Simulation summary

[rev-vdW-DF2] bare rutile SnO2(110), ordered monolayer of C6H6O (R-OH → RO* + H*, R = phenyl, H* on a surface anion), surface density 3.11 molecules per nm², 2 in each cell (remark: not checked against measurements; sensitive to the slab's thickness): reaction energy per molecule relative to the uncoated surface and gas-phase molecules (negative = favorable) = -2.00 eV, ΔE_rxn per unit area (vs uncoated surface + gas, negative if exothermic) = -6.2 eV/nm²
[harmonic transition-state theory on rev-vdW-DF2] Ta(NH3)F5* decomposition to TaF5* and NH3* over the N-terminated (10-11) facet of epsilon-TaN (remark: this method missed its lab check on barriers): log10(kf/s⁻¹) at 200 °C = 6.0, log10(kf/s⁻¹) at 300 °C = 7.5, log10(kf/s⁻¹) at 400 °C = 8.6, common logarithm of the rate constant of the back reaction in s⁻¹ per site, at 300 °C and unit coverages = 2.5
[rev-vdW-DF2] OH-terminated amorphous SiO2 (4.1 OH nm⁻²), band of the Si-O stretch of OH bonded to Hf and Si (mixed with the torsion of OH bonded to Si; 2 modes per cell) at the reacting site before the step O-H* + O-Hf(OH)3* → (O)2Hf(OH)2* + H2O (earlier: HfCl4 binds at O-H and loses Cl as HCl, then H2O replaces the grafted group's Cl with OH, releasing HCl (three times)), lateral cell size 1.5 nm² (remark: such values missed their lab check in r2SCAN+rVV10; one small patch, and a learned potential made the glass): mean harmonic wavenumber weighted by IR intensity = 898 cm^-1
[HSE] wurtzite aluminum nitride, vanadium incorporated on the Al sublattice, total magnetic moment 1 μB for q = +1 and 2 μB for q = 0 (remark: such values missed their lab check): PL band width W(0 K) for electron capture by the +1 state = 0.65 eV, FWHM at 0 K of the luminescence from hole capture by a centre of charge 0 = 0.63 eV